Simulation summary

We ran DFT (r2SCAN) on TlHF₂ (I4/mcm) and found that its electron effective mass is 0.47 m0.
We ran HISS+SOC on a freestanding sheet of Sb₂SSeI₂ (Pm) (3 layers) and found that its electron effective mass is 0.28 m0.
We ran DFT (LDA) on a freestanding sheet of FeC₆Sn₂N₆ (P3̄) (2 layers) and found that its electron effective mass is 2.37 m0.
We ran DFT (r2SCAN) on a sheet of CoI3 (R-3) (2 layers) (remark: doubtful) and found that its electron effective mass is 6.70 m0.
We ran hybrid DFT (HSE06) on CrCsSe₂ (R3̄m) and found that its electron effective mass is 0.39 m0.
We ran DFT (r2SCAN) on Zn₈Mg₂Se₂TeS₇ (Pm) and found that its electron effective mass is 0.19 m0.
We ran DFT (PBEsol) on CoAgCs₂I₅Cl (Cm) and found that its electron effective mass is 1.25 m0.
When a sheet of WMoS2Se2 (Pmc21) (1 layer) is calculated with HSE06+D3(BJ), the electron effective mass is 0.36 m0.
We ran MS0 on Pb₂Ca₂Te₃S (I4/mmm) and found that its electron effective mass is 0.13 m0.
When Tl5Br4I (C2/m) is calculated with mBEEF (remark: doubtful), the electron effective mass is 0.37 m0.
We ran PBEsol+D3(BJ) on Ga₂TeS (C2/m) (remark: doubtful) and found that its electron effective mass is 0.30 m0.
We ran DFT (PBEsol) on Zn₂Cu₄Si₂S₆TeSe (Pm) and found that its electron effective mass is 0.17 m0.